First-principles data

Li2BaTiO4 (I-42m), +0.75% uniaxial strain along [001] by GGA-PBEsol => lowest ω_opt(Γ) (< 0 if imaginary) 143.8 cm-1, average high-frequency dielectric constant 3.782, isotropically averaged refractive index n(λ → ∞) 1.945, optical anisotropy Δn (n_e − n_o) 0.034
Mg2PbS2Se2Sn (Cm, monoclinic) by GGA-PBEsol => bulk modulus B 60 GPa
ordered Sn0.2Si0.8C (I-4, tetragonal) by GGA-PBEsol (remark: doubtful) => effective mass of electrons 0.31 m0
Rb4ClBr3 (Pm-3m), +1.2% uniaxial strain along [110] by HSE06 hybrid DFT => ρ 3.099 g/cm3, average nearest-neighbor distance ⟨d_NN⟩ 3.450 angstrom, d_min(Cl–first shell) 3.450 angstrom, d_max from Cl to its first coordination shell 3.462 angstrom, ⟨ε_⊥⟩ -0.377 %